Within r2SCAN+SOC, Sc2RhPd (110) (P4/mmm) (9.0 Å thick film) (remark: doubtful: it includes the strain energy of another functional's geometry) is found to have a surface energy σ of 1.45 J m-2. Within PBEsol, Sm2Ti2O5S2 (101) (I4/mmm) (7.5 Å thick film) is found to have an average nearest-neighbor distance ⟨d_NN⟩ of 2.114 Å, a slab thickness d between the centres of the outermost atoms of 6.451 Å and a shortest interatomic distance of 1.789 Å. Within B3PW91, Ta substituting for Mo (site 1 of 2) in β-gadolinium molybdate (P-42_1m) (sublattice concentration 1/6) is found to have a theoretical largest energy gap near the Fermi level of 4.328 eV, a theoretical HOMO-LUMO energy gap ΔE_HL of 0.000 eV, a M_tot per cell of 27 Bohr magnetons and a largest local magnetic moment (spin contribution) of 6.835 Bohr magnetons. A neutral missing Sn atom in a sheet of MgSnAt4 (36-atom host supercell) was studied in r2SCAN, where its work function equals 5.63 eV. Within DD-r2SCANH, a neutral Ge-on-As antisite in BaGeAs2O8 (C2/m) (36-atom cell) is found to have a theoretical HOMO-LUMO energy gap ΔE_HL of 4.490 eV, a M_tot per cell of 1 Bohr magnetons and a largest local magnetic moment (spin contribution) of 0.820 Bohr magnetons. Within WC, Fe4Pt5Pd (P4/mmm) is found to have an electronic density of states near the Fermi level (within about 0.4 eV) of 0.904 states/eV per atom, a DOS spin polarization near E_F of -22.46 % and a largest local magnetic moment (spin contribution) of 2.986 Bohr magnetons. Within PBEsol, CuHgO2 (C2/m) is found to have a magnetic moment of 0.10 μB/atom. C54 titanium digermanide (010) (Fddd) (8.5 Å thick film) was studied in PBEsol, where its surface energy σ equals 1.55 J m-2. alpha-iron(II) molybdate (C2/m) was studied in HSE06, where its electronic density of states near the Fermi level (within about 0.4 eV) equals 0.000 states/eV per atom and its largest local magnetic moment (spin contribution) equals 3.598 Bohr magnetons. ordered Hf0.5Ti0.5Si0.5Ge0.5O4 (Imm2) was studied in LDA (remark: doubtful: it includes the strain energy of another functional's geometry), where its enthalpy of mixing ΔH_mix from the Imm2 end members HfTiGe2O8 and HfTiSi2O8 equals 2.341 meV/atom. Within r2SCAN, Rb substituting for K in K2Ag2GeS4 (Fddd) (1 in 8) is found to have a theoretical largest energy gap near the Fermi level of 2.152 eV and a theoretical HOMO-LUMO energy gap ΔE_HL of 2.152 eV. Within HISS, a neutral Zn interstitial in Y2NiZn7 (P-4m2) (30-atom cell) is found to have an electronic density of states near the Fermi level (within about 0.4 eV) of 0.406 states/eV per atom. Within SevenNet-0 (machine-learned potential), Sn substituting for Hf (13-fold site) in Hf5Te4 (I4/m) (sublattice concentration 1/15) is found to have an energy of substitution of 1.18 eV. A freestanding sheet of AlB2N3 (P6_3/mcm) (3 ML) was studied in LDA, where its electron affinity equals 2.41 eV. Within PBEsol+SOC, Ta2CrB6 (P6/mmm) is found to have an electronic density of states near the Fermi level (within about 0.4 eV) of 0.382 states/eV per atom, a largest local magnetic moment (spin contribution) of 1.846 Bohr magnetons and a maximum absolute site-resolved orbital moment m_orb of 0.006 Bohr magnetons. Na substituting for Mg in Mg2Pb3S5 (C2/m) (sublattice concentration 1/6) was studied in PBEsol, where its theoretical largest energy gap near the Fermi level equals 0.409 eV and its theoretical HOMO-LUMO energy gap ΔE_HL equals 0.000 eV. Ta2Ru (Fmmm) was studied in MACE-MPA-0 (machine-learned potential), where its V/N equals 16.6 Å3/atom. CuHg2AlS4 (I-4) was studied in HSE06 (remark: doubtful: the differences between the cells may be largely numerical noise or rounding), where its bulk modulus B equals 63 GPa. A neutral missing Hf atom in strontium hafnate (R-3c) (30-atom host supercell) was studied in r2SCAN, where its M_tot per cell equals 4 Bohr magnetons. Al3As2Sb (10-10) (P6_3mc) (7.1 Å thick film) was studied in HSE12s, where its ionization energy equals 5.25 eV. Within PBEsol, silver thioarsenate (Pmn2_1) (remark: doubtful: the gap is so narrow that the bands may be inverted) is found to have a direction-averaged hole mass m_h (harmonic mean) of 0.196 m_e. Within PBEsol, Zr3MoRh2 (P4/mmm) is found to have an electronic density of states near the Fermi level (within about 0.4 eV) of 0.691 states/eV per atom. Neutral Bi on the Te site in La3Bi2Te (P-3m1) (24-atom host supercell) was studied in MS0, where its electronic density of states near the Fermi level (within about 0.4 eV) equals 0.330 states/eV per atom. Zr4SnS8 (R-3m) was studied in HSEsol, where its electronic density of states near the Fermi level (within about 0.4 eV) equals 0.302 states/eV per atom.